DFT results

1. In3 O6 Sc1 (R3), uniaxial strain ∥ [11-20]: +2%, transverse dimensions constant: LDA electron band mass 0.27 m_0
2. beta-Ga2O3 (C2/m), uniaxial [010] strain of -1%: PBE calculated minimum direct energy gap 2.030 eV [experiment: unstrained Ga2O3 (β, C2/m): smallest direct gap = 4.9 eV (ARPES)]